Simulation summary

Q: What does one-shot HSE06 on r²SCAN+rVV10 orbitals and geometries give for a free-standing (111) film of 2 cation layers cut from polar orthorhombic (Pca21) Hf0.5Zr0.5O2 (polar axis c, Hf and Zr in alternate planes, with 4 × (O replaced by 2 F) on each face per 45 Å² cell) (remark: not checked against measurements; includes the effect of the field from its faces' net charge; it may have no barrier to the lower form; only metastable)?
A: The surface excess energy per unit area, averaged over the top and bottom surfaces and referenced to the crystal and free HF and H2O at 0 K is -0.673 J m-2, the total energy referenced to the monoclinic (P21/c) bulk crystal and isolated HF and H2O at T = 0 K is -410.6 meV per cation and the ΔE per O → 2 F exchange vs. the bare slab (HF in, H2O out, negative if favorable) is -1.319 eV.

Task: estimate the HSE06 on r²SCAN+rVV10 geometries result for an isolated HfO2(011) slab of 3 cation layers cleaved from the bulk polar orthorhombic Pmn21 phase (indexed with a = 3.4 Å, b = 5.1 Å, c = 3.8 Å, no adsorbates, positive and negative faces defined by the polarization of the unrelaxed slab) (remark: not checked against measurements; the film left that phase as it relaxed, and what it became depends on the search).
Answer: slab energy in excess of the bulk crystal divided by the total area of both surfaces 0.900 J m-2, ΔE_tot w.r.t. the bulk P21/c phase 542.5 meV per cation and vacuum-level shift on going from the negatively to the positively polarised face 0.00 eV

Task: estimate the r²SCAN+rVV10 result for a free-standing (001) slab of polar orthorhombic (Pca21) ZrO2 with 2 cation layers (polar along c, 2 O removed from each face per 27 Å² cell and 2 F added per O removed, polarity labels refer to the as-cut slab) (remark: not checked against measurements; the film left that phase as it relaxed, and what it became depends on the search).
Answer: surface excess energy per unit area, averaged over the top and bottom surfaces and referenced to the crystal and free HF and H2O at 0 K -1.441 J m-2, total energy referenced to the monoclinic (P21/c) bulk crystal and isolated HF and H2O at T = 0 K -1165.9 meV per cation and vacuum-level shift on going from the negatively to the positively polarised face 0.00 eV